Calculated properties

Na2MgSbH [P4/mmm] by SCAN → density of states within about 0.2 eV of the Fermi energy 0.124 states/eV per atom
Ta2Se (tantalum selenide) [P4/nmm], +3% biaxial strain in the (001) plane, other dimensions held by HISS → density of states within about 0.2 eV of the Fermi energy 0.472 states/eV per atom
Mg2Ir3Sb (magnesium iridium antimonide) [P-3m1] by r²SCAN (remark: doubtful: the average over energy may be far from the value at the Fermi level itself, and can even change the other way) → density of states within about 0.2 eV of the Fermi energy 0.454 states/eV per atom
Ti4ZnAlN2 (titanium zinc aluminum nitride) [P-6m2] by TM → density of states within about 0.2 eV of the Fermi energy 0.415 states/eV per atom
ScLaPt2Al2 [P-3m1], at 12 GPa by BLYP → density of states within about 0.2 eV of the Fermi energy 0.622 states/eV per atom
AlHf4N4 [I4/m] by r²SCAN → density of states within about 0.2 eV of the Fermi energy 0.418 states/eV per atom
WSi3C4 [Amm2] by HSE12s → density of states within about 0.2 eV of the Fermi energy 0.143 states/eV per atom, shear modulus (VRH average) 133.7 GPa, Young's modulus (Voigt–Reuss–Hill average) 337.1 GPa, Poisson's ratio (Voigt–Reuss–Hill average) 0.260, vL (polycrystal) 8.300 km/s, polycrystalline transverse sound velocity 4.725 km/s
Ga2NSb [Pmc21], +2.4% uniaxial strain along [100], other dimensions held by HSE → density of states within about 0.2 eV of the Fermi energy 0.115 states/eV per atom, elastic strain energy 4.086 meV per atom, uniaxial normal stress (compression negative) 2.995 GPa
ordered Ba0.5Ca0.5 [Cmmm], on the lattice of BaSr by r²SCAN → density of states within about 0.2 eV of the Fermi energy 1.434 states/eV per atom, average Fermi velocity 2.530 10⁵ m/s, direction-averaged Drude plasma frequency 2.234 eV, bulk resistivity × MFP, directional mean 32.74 10⁻¹⁶ Ω m²
MoVC (molybdenum vanadium carbide) [Cmmm] by HSE → density of states within about 0.2 eV of the Fermi energy 0.537 states/eV per atom
ZrNbMoIr [F-43m] by r²SCAN → density of states within about 0.2 eV of the Fermi energy 0.396 states/eV per atom, average Fermi velocity 3.801 10⁵ m/s, direction-averaged Drude plasma frequency 3.551 eV, bulk resistivity × MFP, directional mean 23.16 10⁻¹⁶ Ω m²
Ca-Al-La-Ag compound CaAlLaAg [P4mm], on the lattice of CaMgLaAg by WC (remark: doubtful) → density of states within about 0.2 eV of the Fermi energy 0.724 states/eV per atom, average Fermi velocity 2.518 10⁵ m/s
Y2HfN3 (yttrium hafnium nitride) [P-3m1] by GGA-PBEsol → density of states within about 0.2 eV of the Fermi energy 0.180 states/eV per atom, shear modulus (VRH average) 150.8 GPa, Young's modulus (Voigt–Reuss–Hill average) 363.8 GPa, elastic constant C11 399.1 GPa, elastic constant C12 102.2 GPa, elastic constant C13 114.8 GPa
Ir-Zn-Al compound Ir2ZnAl [Fm-3m] by HSEsol → density of states within about 0.2 eV of the Fermi energy 0.177 states/eV per atom, average Fermi velocity 13.36 10⁵ m/s
NbMoS3Se [P3m1], +1.5% uniaxial strain along [11-20], other dimensions held by GFN1-xTB (tight binding) (remark: doubtful: it relaxed to a cell whose proportions differ from the given one's by over 8%) → density of states within about 0.2 eV of the Fermi energy 0.799 states/eV per atom, elastic strain energy 1.607 meV per atom, uniaxial normal stress (compression negative) 1.817 GPa
SnP3 [Pmm2], on the lattice of SnAs3 by HSE → density of states within about 0.2 eV of the Fermi energy 0.292 states/eV per atom
Co-Ni compound CoNi3 [R-3m] by GGA-PBEsol → density of states within about 0.2 eV of the Fermi energy 1.220 states/eV per atom, average Fermi velocity 2.950 10⁵ m/s, spin polarisation of the electronic states near the Fermi level -73.20 %, shear modulus (VRH average) 117.2 GPa, Young's modulus (Voigt–Reuss–Hill average) 301.6 GPa, elastic constant C11 429.4 GPa
Mg-Sc-Zr compound MgScZr [P3m1] by r²SCAN → density of states within about 0.2 eV of the Fermi energy 1.052 states/eV per atom, direction-averaged Drude plasma frequency 2.572 eV, intraband plasma energy for polarisation parallel to the basal plane 2.885 eV, free-carrier plasma energy in the c direction 1.791 eV, bulk resistivity × MFP, directional mean 18.78 10⁻¹⁶ Ω m², in-plane ρλ product 15.23 10⁻¹⁶ Ω m²
Mg2Y3Ag [P4/mmm], on the lattice of Mg2Sc3Ag by PBEsol+SOC → density of states within about 0.2 eV of the Fermi energy 0.895 states/eV per atom
Mg3Y3PtSi2 [P-62m] by GGA-PBEsol (remark: doubtful: the average over energy may be far from the value at the Fermi level itself, and can even change the other way) → density of states within about 0.2 eV of the Fermi energy 0.413 states/eV per atom
PtLiAgSb (platinum lithium silver antimonide) [F-43m], on the lattice of PtPdAgSb by GGA-PBEsol → density of states within about 0.2 eV of the Fermi energy 0.285 states/eV per atom, average Fermi velocity 8.500 10⁵ m/s
Sc-Ir-Ga compound ScIr2Ga4 [R-3m] by DFT-LDA → density of states within about 0.2 eV of the Fermi energy 0.487 states/eV per atom
ZrPd2P2 (zirconium palladium phosphide) [P-3m1] by MS-B86bl → density of states within about 0.2 eV of the Fermi energy 0.618 states/eV per atom
YbNi2Si2 (ytterbium nickel silicide) [I4/mmm], -1.5% biaxial strain in the (100) plane by HSE → density of states within about 0.2 eV of the Fermi energy 0.487 states/eV per atom, elastic strain energy 4.724 meV per atom, mean in-plane stress (negative in compression) -3.546 GPa
Ti3Sn [Pmmn], on the lattice of Ti3Al by HSE → density of states within about 0.2 eV of the Fermi energy 0.728 states/eV per atom
Y3SbBi2 [P-3m1] by MS-PBEl → density of states within about 0.2 eV of the Fermi energy 0.143 states/eV per atom
Zr-Cu-Sn compound ZrCu2Sn [P6_3/mmc] by r2SCAN+SOC → density of states within about 0.2 eV of the Fermi energy 0.203 states/eV per atom
MoSi2-type Zr2Pd, +4.5% shear strain between [110] and [001] by HSE → density of states within about 0.2 eV of the Fermi energy 0.525 states/eV per atom, average Fermi velocity 5.583 10⁵ m/s, elastic strain energy 8.236 meV per atom, shear stress 2.978 GPa
FeCuO (iron copper oxide) [P4/nmm] by LDA+U (remark: not the ground state) → density of states within about 0.2 eV of the Fermi energy 0.449 states/eV per atom, spin polarisation of the electronic states near the Fermi level -56.06 %, maximum local spin moment 3.746 μ_B
Co2TiSi2 (cobalt titanium silicide) [I4/mmm], on the lattice of Co2HfSi2 by HISS+SOC → density of states within about 0.2 eV of the Fermi energy 0.335 states/eV per atom
Ta4CP2N [P-3m1] by rev-vdW-DF2 → density of states within about 0.2 eV of the Fermi energy 0.437 states/eV per atom
AgTeF6 [Fm-3m], +0.8% biaxial strain in the (111) plane by r2SCAN+rVV10 → density of states within about 0.2 eV of the Fermi energy 0.174 states/eV per atom